According to r²SCAN, an extra Ir atom in amorphous sp²-bonded BN (Fermi level at mid-gap) (remark: not checked against measurements; the glass is a bond-switching model; no lower charge was tried) has an energetically favoured charge state of -1 e.
At the r²SCAN level, tetragonal (P42/nmc) Hf0.5Zr0.5O2 with Al on 6.25% of the cation sites and W on 3.12% of the cation sites (stress-free, one quasi-random Zr15Hf14Al2WO64 cell) (remark: the same calculation in r2SCAN+rVV10 missed its lab check; the tetragonal cell is distorted, and is tetragonal only on average) shows a ΔE vs. Pca2_1 of 2.7 meV per formula unit.
According to transition-state theory on r2SCAN+rVV10, the etch step (*Si)2(*SiH)Si• + Cl2(g) → (*Si)2(*SiH)SiCl + Cl(g) (the dangling bond taking Cl from Cl2) on (2×1)-reconstructed Si(100) surface with each dimer atom capped by a single H (1.18 nm² supercell) (remark: this method missed its lab check on barriers; semilocal DFT tends to lower or remove radicals' barriers; without the halogen atom's spin-orbit coupling) has a log10 of the rate of passage through the TS in s⁻¹ per free site from the gas-phase reactant at 1 Torr and 250 °C of 4.1 and a log10 of the rate of passage through the TS in s⁻¹ per free site from the gas-phase reactant at 1 Torr and 600 °C of 3.6.
According to LAK on r2SCAN geometries, an O atom (bonded to 1 In, 1 Ga and 1 Zn; 3.88 Å from the defect) at an O vacancy (charge +2; the missing O was bonded to 1 In, 2 Ga and 1 Zn; nearest metals In at 1.9 Å, Ga at 2.2 Å, Zn at 2.2 Å, Ga at 2.3 Å and Zn at 2.9 Å) in a-InGaZnO (In:Ga:Zn = 2:1:1) (remark: such values missed their lab check; a learned potential made the glass) has a NQCC C_Q for ¹⁷O of 4.31 MHz.
According to r2SCAN+rVV10//rev-vdW-DF2, CH3O on CO-precovered Mo(110) (12.5 CO/nm²) (1.12 nm² surface supercell) (remark: the same calculation in rev-vdW-DF2 missed its lab check on clean surfaces) has a formation energy (gas-phase references: CH4, H2O, H2) of -0.15 eV and a change in adsorption energy relative to the clean surface (positive = weaker binding) of 0.42 eV.
According to r2SCAN molecular dynamics, the recoil ejection of Hf from the surface of HfO2(-111) in its monoclinic phase, terminated by 2.3 terminal and 2.3 bridging OH per square nanometre, with OH then replaced by Cl at a density of 3.1 per square nanometre (one trajectory following a 20.13 eV push of Hf directly away from the surface along its normal, 5 Hf-O and 2 Hf-Cl bonds holding it, 1.83 Å beneath the uppermost atom, 1.31 nm² cell at 0 K) has a ΔE_pot(t = 11.8 fs) of 1.92 eV, a ΔE_pot(t = 23.8 fs) of 4.74 eV, a ΔE_pot(t = 37.3 fs) of 6.84 eV, a ΔE_pot(t = 53.8 fs) of 9.70 eV, a ΔE_pot(t = 74.8 fs) of 11.89 eV and a ΔE_pot(t = 104.8 fs) of 12.06 eV.
At the optB88-vdW//rev-vdW-DF2 level, the reaction Rh(C2H4)2(acac)* → Rh(CH3C(O)CHC(CH2)O)(C2H4)2* + H* on Rh(211) precovered with 11.2 B per nm² (1.78 nm² cell, acac: acetylacetonate) (remark: the same calculation in rev-vdW-DF2 missed its lab check on clean surfaces' barriers) shows a barrier height from the adsorbed reactant to the transition state of 0.79 eV and an apparent activation barrier, referenced to the gas-phase reactant of -2.02 eV.
At the r²SCAN level, an O atom (bonded to 2 In and 2 Zn at 2.04 to 2.19 Å) in amorphous oxide of In and Zn in the atomic ratio 1:2 (sample 4, generated by quenching, no defect introduced) (remark: such values missed their lab check; a learned potential made the glass) shows a NQCC C_Q for ¹⁷O of 3.20 MHz and an electric field gradient asymmetry parameter of 0.03.
At the r²SCAN level, Ar at the Σ7 (21-30)[0001] symmetric tilt grain boundary in hcp Ru (one solute atom per 0.61 nm²) (remark: this method missed its lab check) shows a segregation energy at the most stable site, relative to a substitutional site in bulk Ru (negative = favorable segregation) of -3.22 eV.
At the DD-r2SCAN level, the (O_N–S_N) defect complex in wurtzite GaN in #186 (spin-polarized, total moment 1 μB at charge state +1 and 0 μB at charge state 0) (remark: one charge is never the lowest (negative U); the pair isn't bound at some charges) shows a donor level (+/0) above Ev of 3.17 eV and a donor level (+/0) below Ec of 0.52 eV.
At the LC-ωPBE-D3(BJ)/SMD//B3LYP-D4 level, the aqueous oxidation of the In-As bond of In(OH)2(H2O)-AsH2 (a cluster model of InAs) by H2O2 (4 further explicit waters, etchant at 1 mol/L, an alternative to the lowest path found, multistep oxidation) (remark: this method missed its lab check; the metal has fewer neighbors than in many solids, so may react far more easily than its film; the metal may hold too few waters; ωB97M-V's barriers on metals are below measured ones) shows a ΔG‡ at 25 °C (maximum rise in G from the reactants or any prior minimum) of 155.2 kJ/mol.
According to r²SCAN, a Ga atom (bonded to 4 O; 3.56 Å from the defect) at interstitial H (charge +1; as a hydroxyl; nearest metals Ga at 2.4 Å, Ga at 2.5 Å, Ga at 2.8 Å, Ga at 3.0 Å and Ga at 3.1 Å) in amorphous Ga2O3 (remark: such values missed their lab check; a learned potential made the glass; includes a lasting rearrangement of the glass) has a ⁷¹Ga C_Q of 21.8 MHz and an electric field gradient asymmetry parameter of 0.46.
At the level of a mean-field microkinetic model on rev-vdW-DF2 (worse than guessing on published processes), an AB-type thermal ALD process for Ni2Al3 (A = NiCl2, B = AlH3(N(CH3)3)) on Ni2Al3(10-11) with Al termination (doses: 10 Pa for 2 s then 100 Pa for 10 s, with 5 s purges) (remark: this model missed its lab check; growth may be false or begin too cold, as the functionals may put it too far downhill; growth from the precursor alone may be false; some by-products' volatility is assumed; by-products leave only because the model's crowding weakens their binding; the cycles deposit an excess of the co-reactant's metal, off the film's composition; the amount may depend on the film's assumed reach; the co-reactant alone keeps depositing its own metal; growth may be false, as a reactant would probably just condense) shows a net Al growth per cycle at 100 °C of 3400 atoms/nm², a net Ni growth per cycle at 100 °C of 15 atoms/nm², a net Al growth per cycle at 200 °C of 1.3e+06 atoms/nm² and a net Ni growth per cycle at 200 °C of 21 atoms/nm².
According to harmonic transition-state theory on r2SCAN+rVV10//rev-vdW-DF2, the reaction AlH3(N(CH3)3)* → AlH3* + N(CH3)3* on Al-terminated γ-TiAl(110) precovered with 6.6 I per nm² (1.37 nm² surface supercell) (remark: the same calculation in rev-vdW-DF2 missed its lab check on clean surfaces' barriers; the surface itself rearranges; the layer rearranges into a higher form than its reference, and a lower one may exist; may include a further rebuilding of the surface; any barrier to entering the layer is left out; no saddle, and the path may rise further; the slab's lower magnetic state isn't used; may be too fast, as any rise to the separated fragments isn't counted) has a base-10 logarithm of the reaction probability per incident gas molecule at 300 °C, if not blocked by the layer of -3.4.
According to LC-ωPBE-D3(BJ)/SMD//B3LYP-D4, the Si(CH2SiH3)(OH)2-NHSiH3 + OH⁻ + N(CH3)4⁺ reaction (aqueous, Si-N cleavage, SiCN cluster model) (reactants plus 3 explicit H2O, preformed etchant complex conc. 1 M, associative mechanism) (remark: this method missed its lab check; the change with temperature is unreliable; ωB97M-V's Si-N barriers are far below those from measured etch rates) has a log10 of the per-bond transition state theory rate in s⁻¹ at 80 °C with 1 M preformed etchant complex of 2.7.
At the r²SCAN level, Cu_Sc at the Al3Sc(111)//Ru(0001) CSL interface (solute at the most open Sc position (substitutional), 0.87 nm² per solute, 3:13 matched surface cells, 16.1° in-plane twist, 2.7% and 2.7% strain on Ru) (remark: not checked against measurements; an idealized interface, with no sites tried inside the Ru) shows an impurity segregation energy with respect to a substitutional lattice site in bulk Al3Sc (negative if bound) of -0.35 eV.
According to HSE06, the (Hf_Al–La_Al) defect complex in α-Al2O3 (charge 0, spin 1/2, about C3 symmetry, nucleus: La with 9 O at 2.16 to 2.98 Å, part of the defect, 3.0 Å from the atom with the most spin) (remark: hardly checked against measurements for such a metal; the isotropic part lacks core polarization) has a principal ¹³⁹La hyperfine coupling of smallest magnitude of 15.8 MHz, a principal ¹³⁹La hyperfine coupling of second-largest magnitude of 15.8 MHz and a largest-magnitude principal value of the HFC tensor A(¹³⁹La) of 31.8 MHz.
According to PBEsol, polar orthorhombic Hf0.5Zr0.5O2 (space group 29) with cation-site Mg at 6.25% and compensating O vacancies on 3.12% of the O sublattice ((001) film, -2% biaxial strain, Hf15Zr15Mg2O62 SQS cell, homogeneous polarization switching via the tetragonal phase) (remark: not checked against measurements) has a polarisation switching barrier of 27.8 meV per formula unit, an energy of the switched state relative to the initial state, with the dopant sites unchanged of 9.9 meV per formula unit and a spontaneous polarization Ps (half the switched charge along c) of 50.0 μC/cm2.
At the HISS level, V_O + F near the interface of a-La2O3 on a-SiO2 (6.1 Å into the a-La2O3 from interface 1) (remark: one site in one model; a metastable level in HSE06; includes a wider rearrangement of the stack; involves a charge at which the stack's own anions bond to each other; the same calculation in HSE06 missed its lab check) shows a (+3/+2) charge transition level above the a-La2O3 VBM of 2.36 eV.
At the r²SCAN level, a (210)-oriented LiF surface in #225 (Li atom 1.00 Å beneath the outermost atom of a relaxed 1×1 slab, Li–F-terminated on both sides, thickness 16.1 Å, interlayer spacing 0.89 Å at the cleavage plane) shows an outward displacement from the ideal bulk position of -0.09 Å, an in-plane displacement from the bulk position of 0.06 Å, a Bader effective charge Q of 0.91 e and a nearest Li–F separation of 1.877 Å.
According to PBE0-D3(BJ)//ωB97X-D3(BJ), the gas-phase dissociative ionization e⁻ + Nb(tBu)Cl4 → Nb(tBu)Cl3⁺ + Cl + 2 e⁻ (remark: not checked against measurements) has a thermodynamic energy threshold E_thr at 0 K of 9.91 eV.
At the r²SCAN level, the Zn_Al defect in Ti2AlC in #194 shows a net Bader charge of zinc of -0.99 e, an atomic magnetic moment of zinc of 0 μ_B, a relaxation volume of -0.1 Å3, a nearest Zn–Ti separation of 2.88 Å and a nearest Zn–Al separation of 3.03 Å.
According to PBEsol on HSE06 geometries, C on N's site next to a vacancy of N in BN in F-43m (charge -1, spin 1/2, about Cs symmetry, nucleus: B with 4 N at 1.55 to 1.56 Å, 2.52 Å from the atom with the most spin, mean of 2 alike) has a ¹¹B isotropic HFCC of 9.81 MHz, a dipolar hyperfine coupling T of ¹¹B (A∥ = a_iso + 2T) of 1.12 MHz, a ¹¹B nuclear quadrupole coupling eQV_zz/h of -0.09 MHz and an atomic spin population (Voronoi partitioning) of 0.011 electrons.
According to PBE0-D3(BJ)//ωB97X-D3(BJ) (ωB97X-V for some structures), an intermediate formed when WH(O)F3 undergoes gas-phase ligand exchange with BH3 to yield WH2(O)F2 and BH2F (in the singlet state, with the new bonds and those yet to be cleaved) (remark: not checked against measurements) has an enthalpy relative to the separated reactants at 298 K of -63.2 kJ/mol.